| compound | symmetry | method | result |
|---|---|---|---|
| tetragonal Ag2BeGeSe4 | I-4, tetragonal | DD-RSH-CAM with spin-orbit coupling | theoretical band-gap energy 1.99 eV |
| AgAlBr4 | P-42c | HSE06 | total magnetic moment per atom 0.00 μB per atom |